F⁻-induced Mo–O bond scission in the MoO₃ model cluster MoO₂(OH)-OMoO₂OH in water, extra explicit waters: 3, etchant: 1 M, path: new group binds to the metal first / ωB97M-V/SMD//B3LYP-D4 (remark: this method missed its lab check; the vibrations don't confirm a saddle; includes the metal's uptake of water; the metal may hold too few waters; forms with a further bridge, which can be much lower, were left out) / Gibbs energy of the second transition state relative to the separated reactants (Mo-O breaks, 25 °C): -2.3 kJ/mol
the aqueous cleavage of the Si-N bond of Si(OH)2-NH in the ring Si(OH)2NH(SiH2NH) (a cluster model of silicon nitride) by OH⁻, 3 further explicit waters, etchant at 1 mol/L, associative path / PBE0-D3(BJ)/SMD//B3LYP-D4 (remark: this method missed its lab check; in ωB97M-V/SMD it lies below a neighboring minimum, so is no barrier from that side) / Gibbs energy of the second transition state relative to the separated reactants (Si-N breaks and 2 H transfers, 25 °C): -6.8 kJ/mol
wet-etch step in which HF in water breaks the Si-Ge bond of the SiGe cluster model SiH₂(OH)-Ge(SiH₃)₃, associative attack at 1 molar etchant, with 3 more water molecules included explicitly / ωB97M-V/SMD//B3LYP-D4 (remark: this method missed its lab check; in ωB97M-V/SMD it lies below a neighboring minimum, so is no barrier from that side; the vibrations don't confirm a saddle) / Gibbs energy of the second transition state relative to the separated reactants (Si-Ge breaks, 25 °C): 39.9 kJ/mol
the aqueous cleavage of the Ta-O bond of TaO(OH)2-OTaO(OH)2 (a cluster model of Ta2O5) by HCl, 3 further explicit waters, etchant at 1 mol/L, its parts already together, a path on which the metal first binds the new group / LC-ωPBE-D3(BJ)/SMD//B3LYP-D4 (remark: this method missed its lab check; no saddle was found, so a constrained structure stands in for it; includes the metal's uptake of water; the metal may hold too few waters; forms with a further bridge, which can be much lower, were left out) / Gibbs energy of the second transition state relative to the separated reactants (Ta-O breaks, 25 °C): -57.7 kJ/mol
Si–Si bond scission in Si(SiH₃)₂(OH)-SiH₃ (Si cluster model) by aqueous F⁻ in the presence of NH₄⁺, 3 more waters included explicitly, 1 mol dm⁻³ etchant with its components already associated, proceeds associatively / ωB97M-V/SMD//B3LYP-D4 (remark: this method missed its lab check; in ωB97M-V/SMD it lies below a neighboring minimum, so is no barrier from that side) / Gibbs energy of the second transition state relative to the separated reactants (Si-Si breaks, 25 °C): 62.5 kJ/mol / Gibbs energy of the third transition state relative to the separated reactants (H transfer, 25 °C): 60.3 kJ/mol
aqueous-phase indium–phosphorus bond oxidation of In(OH)₂(H₂O)-PH₂ (a model cluster for InP) with H₂O₂ as the oxidizing agent and H₃O⁺ present, microsolvated by 3 additional waters, 1 M etchant with its components preassociated, oxidation via a stepwise route / PBE0-D3(BJ)/SMD//B3LYP-D4 (remark: this method missed its lab check; no saddle was found, so a constrained structure stands in for it; includes the metal's uptake of water; the metal may hold too few waters) / Gibbs energy of the second transition state relative to the separated reactants (In-O forms, 25 °C): -332.6 kJ/mol
Si nitride Si-N bond cleavage by HF + H₃O⁺ (Si(NHSiH₃)₂(NH₂)-NH₂ cluster, water as solvent), 3 more waters included explicitly, 1 mol dm⁻³ etchant with its components already associated, proceeds associatively / LC-ωPBE-D3(BJ)/SMD//B3LYP-D4 (remark: this method missed its lab check; in ωB97M-V/SMD it lies below a neighboring minimum, so is no barrier from that side) / Gibbs energy of the second transition state relative to the separated reactants (2 H transfers, 25 °C): -61.8 kJ/mol
the aqueous cleavage of the Ge-O bond of Ge(OH)3-OGe(OH)3 (a cluster model of GeO2) by HF with H3O⁺, 3 further explicit waters, etchant at 1 mol/L, its parts already together, associative path / r²SCAN-D4/SMD//B3LYP-D4 (remark: this method missed its lab check; in ωB97M-V/SMD it lies below a neighboring minimum, so is no barrier from that side) / Gibbs energy of the second transition state relative to the separated reactants (H transfer, 25 °C): 5.5 kJ/mol
the aqueous cleavage of the Si-O bond of Si(NH2)3-OSiH3 (a cluster model of silicon oxynitride) by HF with H3O⁺, 3 further explicit waters, etchant at 1 mol/L, its parts already together, associative path / ωB97M-V/SMD//B3LYP-D4 (remark: this method missed its lab check; in ωB97M-V/SMD it lies below a neighboring minimum, so is no barrier from that side) / Gibbs energy of the second transition state relative to the separated reactants (2 H transfers, 25 °C): -69.3 kJ/mol / Gibbs energy of the fourth transition state relative to the separated reactants (H transfer, 25 °C): -91.3 kJ/mol
aqueous cleavage of the Si-Si bond of SiH(OH)-SiH2 in the ring SiH(OH)(SiH2)3 (a cluster model of amorphous silicon) by F⁻, associative attack at 1 molar etchant, with 3 more water molecules included explicitly / ωB97M-V/SMD//B3LYP-D4 (remark: this method missed its lab check; in ωB97M-V/SMD it lies below a neighboring minimum, so is no barrier from that side) / Gibbs energy of the second transition state relative to the separated reactants (Si-Si breaks, 25 °C): 16.5 kJ/mol
OH⁻-induced splitting of Si(GeH₃)(OH)₂-GeH₃ (SiGe model cluster) at its Si–Ge bond under aqueous conditions, associative attack at 1 molar etchant, with 3 more water molecules included explicitly / LC-ωPBE-D3(BJ)/SMD//B3LYP-D4 (remark: this method missed its lab check; in ωB97M-V/SMD it lies below a neighboring minimum, so is no barrier from that side) / Gibbs energy of the second transition state relative to the separated reactants (Si-Ge breaks, 25 °C): 13.1 kJ/mol
the aqueous cleavage of the Si-Ge bond of Si(SiH3)2(OH)-GeH3 (a cluster model of SiGe) by F⁻, 3 further explicit waters, etchant at 1 mol/L, associative path / LC-ωPBE-D3(BJ)/SMD//B3LYP-D4 (remark: this method missed its lab check; no saddle was found, so a constrained structure stands in for it) / Gibbs energy of the second transition state relative to the separated reactants (Si-Ge breaks, 25 °C): 86.6 kJ/mol
F⁻-induced Si–Sn bond scission in the SiGeSn model cluster Si(OH)₃-SnH₃ in water, associative attack at 1 molar etchant, with 3 more water molecules included explicitly / PBE0-D3(BJ)/SMD//B3LYP-D4 (remark: this method missed its lab check; in ωB97M-V/SMD it lies below a neighboring minimum, so is no barrier from that side) / Gibbs energy of the second transition state relative to the separated reactants (Si-Sn breaks, 25 °C): 18.1 kJ/mol
the aqueous cleavage of the Si-Si bond of SiF-Si at a corner of a ten-atom cage cut from silicon and capped with H, as on a (111) face (a cluster model of silicon) by HF2⁻, 3 further explicit waters, etchant at 1 mol/L, associative path / PBE0-D3(BJ)/SMD//B3LYP-D4 (remark: this method missed its lab check; no saddle was found, so a constrained structure stands in for it) / Gibbs energy of the second transition state relative to the separated reactants (Si-Si breaks, 25 °C): 86.2 kJ/mol
hydrolytic cleavage of the silicon–oxygen bond of the SiO₂ model compound Si(OH)F₂-OSiH₃ by H2O in an aqueous medium, in neat water with 3 additional explicit waters, associative route / DLPNO-CCSD(T)/CBS//B3LYP-D4 plus ωB97M-V/SMD solvation (remark: this method missed its lab check; in ωB97M-V/SMD it lies below a neighboring minimum, so is no barrier from that side) / Gibbs energy of the second transition state relative to the separated reactants (H transfer, 25 °C): 39.4 kJ/mol
Zr–N bond scission in Zr(OH)₃-NHZr(OH)₃ (oxidized Zr nitride surface cluster) by aqueous HF in the presence of H₃O⁺, explicit solvation by 3 extra waters, 1 molar etchant in preassociated form, bond from metal to entering group formed first / ωB97M-V/C-PCM//B3LYP-D4 (remark: this method missed its lab check; no saddle was found, so a constrained structure stands in for it; includes the metal's uptake of water; the metal may hold too few waters; forms with a further bridge, which can be much lower, were left out) / Gibbs energy of the second transition state relative to the separated reactants (Zr-N breaks, 25 °C): -207.7 kJ/mol
the aqueous cleavage of the Si-N bond of Si(OH)2-NH in the ring Si(OH)2NH(SiH2NH) (a cluster model of silicon nitride) by water, 3 further explicit waters, in pure water, associative path / PBE0-D3(BJ)/SMD//B3LYP-D4 (remark: this method missed its lab check; in ωB97M-V/SMD it lies below a neighboring minimum, so is no barrier from that side) / Gibbs energy of the second transition state relative to the separated reactants (Si-N breaks and 3 H transfers, 25 °C): 28.9 kJ/mol
splitting of the silicon model compound Si(OH)₃-SiH₃ at the Si-Si bond by the OH⁻ anion in water, no further explicit waters, etchant at 1 mol/L, associative path / PBE0-D3(BJ)/SMD//B3LYP-D4 (remark: this method missed its lab check; in ωB97M-V/SMD it lies below a neighboring minimum, so is no barrier from that side; with so few waters the separated reactants lie too high, so the etchant seems too reactive) / Gibbs energy of the second transition state relative to the separated reactants (Si-Si breaks, 25 °C): -40.0 kJ/mol
reaction of OH⁻ with Ge(GeH₃)₂F-H (a germanium cluster model) in water that breaks the Ge–H bond, associative attack at 1 molar etchant, with 3 more water molecules included explicitly / LC-ωPBE-D3(BJ)/SMD//B3LYP-D4 (remark: this method missed its lab check; no saddle was found, so a constrained structure stands in for it) / Gibbs energy of the second transition state relative to the separated reactants (Ge-H breaks, 25 °C): 103.3 kJ/mol
the aqueous cleavage of the Si-O bond of Si(OH)F2-OH by acid hydrolysis with H3O⁺, 3 further explicit waters, etchant at 1 mol/L, associative path / DLPNO-CCSD(T)/CBS//B3LYP-D4 plus ωB97M-V/SMD solvation (remark: this method missed its lab check; in ωB97M-V/SMD it lies below a neighboring minimum, so is no barrier from that side; probably too high, as the hydronium must stay beside the bond) / Gibbs energy of the second transition state relative to the separated reactants (H transfer, 25 °C): 59.6 kJ/mol / Gibbs energy of the third transition state relative to the separated reactants (H transfer, 25 °C): 60.1 kJ/mol
the aqueous cleavage of the Si-O bond of Si(OSiH3)2F-OSiH3 (a cluster model of SiO2) by HF with H3PO4, 3 further explicit waters, etchant at 1 mol/L, its parts already together, associative path / ωB97M-V/C-PCM//B3LYP-D4 (remark: this method missed its lab check; in ωB97M-V/SMD it lies below a neighboring minimum, so is no barrier from that side) / Gibbs energy of the second transition state relative to the separated reactants (H transfer, 25 °C): 58.9 kJ/mol
the aqueous cleavage of the Si-N bond of Si(NH2)3-N(SiH3)2 (a cluster model of silicon nitride) by H2SO4, 3 further explicit waters, etchant at 1 mol/L, its parts already together, associative path / PBE0-D3(BJ)/SMD//B3LYP-D4 (remark: this method missed its lab check; in ωB97M-V/SMD it lies below a neighboring minimum, so is no barrier from that side) / Gibbs energy of the second transition state relative to the separated reactants (H transfer, 25 °C): -51.9 kJ/mol
the aqueous oxidation of the Si-Si bond of SiF3-SiH3 (a cluster model of silicon) by H2O2, 3 further explicit waters, etchant at 1 mol/L, multistep oxidation / PBE0-D3(BJ)/SMD//B3LYP-D4 (remark: this method missed its lab check; in ωB97M-V/SMD it lies below a neighboring minimum, so is no barrier from that side) / Gibbs energy of the second transition state relative to the separated reactants (H transfer, 25 °C): 28.1 kJ/mol
aqueous cleavage of the Si-Si bond of SiH3-SiH3 (a cluster model of silicon) by HO2⁻ (keeping its O-O bond), associative attack at 1 molar etchant, with 3 more water molecules included explicitly / LC-ωPBE-D3(BJ)/SMD//B3LYP-D4 (remark: this method missed its lab check; no saddle was found, so a constrained structure stands in for it) / Gibbs energy of the second transition state relative to the separated reactants (Si-Si breaks, 25 °C): 73.1 kJ/mol
the aqueous cleavage of the B-O bond of B(OH)2-OSi(OH)3 (a cluster model of borosilicate glass) by HF with H3O⁺, 3 further explicit waters, etchant at 1 mol/L, its parts already together, associative path / LC-ωPBE-D3(BJ)/SMD//B3LYP-D4 (remark: this method missed its lab check; in ωB97M-V/SMD it lies below a neighboring minimum, so is no barrier from that side) / Gibbs energy of the second transition state relative to the separated reactants (H transfer, 25 °C): 10.8 kJ/mol
aqueous cleavage of the Si-N bond of SiF3-N(SiH3)2 (a cluster model of silicon nitride) by water (helped by NH4⁺), associative attack at 1 molar etchant, with 3 more water molecules included explicitly / PBE0-D3(BJ)/SMD//B3LYP-D4 (remark: this method missed its lab check; in ωB97M-V/SMD it lies below a neighboring minimum, so is no barrier from that side) / Gibbs energy of the second transition state relative to the separated reactants (H transfer, 25 °C): 14.9 kJ/mol
the aqueous cleavage of the Si-N bond of Si(NH2)2F-NHSiH3 (a cluster model of silicon nitride) by H2SO4, 3 further explicit waters, etchant at 1 mol/L, its parts already together, associative path / ωB97M-V/C-PCM//B3LYP-D4 (remark: this method missed its lab check; in ωB97M-V/SMD it lies below a neighboring minimum, so is no barrier from that side) / Gibbs energy of the second transition state relative to the separated reactants (H transfer, 25 °C): -30.2 kJ/mol / Gibbs energy of the third transition state relative to the separated reactants (H transfer, 25 °C): -52.2 kJ/mol / Gibbs energy of the fifth transition state relative to the separated reactants (H transfer, 25 °C): -76.0 kJ/mol
Si–O bond hydrolysis of the low-k SiCOH model cluster Si(OSiH₃)(CH₃)₂-OSiH₃ in liquid water, in neat water with 3 additional explicit waters, associative route / ωB97M-V/C-PCM//B3LYP-D4 (remark: this method missed its lab check; in ωB97M-V/SMD it lies below a neighboring minimum, so is no barrier from that side) / Gibbs energy of the second transition state relative to the separated reactants (H transfer, 25 °C): 122.4 kJ/mol / Gibbs energy of the third transition state relative to the separated reactants (Si-O breaks and 2 H transfers, 25 °C): 136.7 kJ/mol
breaking of the germanium-hydrogen bond in Ge(SiH₃)(OH)₂-H (a molecular model of SiGe) by the F⁻ ion in water, associative attack at 1 molar etchant, with 3 more water molecules included explicitly / ωB97M-V/C-PCM//B3LYP-D4 (remark: this method missed its lab check; no saddle was found, so a constrained structure stands in for it; in ωB97M-V/SMD it lies below a neighboring minimum, so is no barrier from that side) / Gibbs energy of the second transition state relative to the separated reactants (Ge-H breaks, 25 °C): 119.5 kJ/mol
the aqueous cleavage of the Si-N bond of Si(NHSiH3)(NH2)2-NH2 (a cluster model of silicon nitride) by HF with H3O⁺, 3 further explicit waters, etchant at 1 mol/L, its parts already together, associative path / r²SCAN-D4/SMD//B3LYP-D4 (remark: this method missed its lab check; in ωB97M-V/SMD it lies below a neighboring minimum, so is no barrier from that side) / Gibbs energy of the second transition state relative to the separated reactants (2 H transfers, 25 °C): -64.6 kJ/mol
hydrolytic cleavage of the indium–antimony bond of the InSb model compound In(OH)₂(H₂O)-SbH₂ by H2O in an aqueous medium, model with 3 extra explicit waters, bond hydrolysis in pure water / ωB97M-V/C-PCM//B3LYP-D4 (remark: this method missed its lab check; no saddle was found, so a constrained structure stands in for it; includes the metal's uptake of water; the metal may hold too few waters) / Gibbs energy of the second transition state relative to the separated reactants (In-Sb breaks, 25 °C): 72.7 kJ/mol
aqueous Si(NH₂)(OH)₂-OSiH₃ + H₃PO₄ reaction (Si–O cleavage, silicon oxynitride cluster model), associative attack at 1 molar etchant, with 3 more water molecules included explicitly / r²SCAN-D4/SMD//B3LYP-D4 (remark: this method missed its lab check; in ωB97M-V/SMD it lies below a neighboring minimum, so is no barrier from that side) / Gibbs energy of the second transition state relative to the separated reactants (H transfer, 25 °C): 10.5 kJ/mol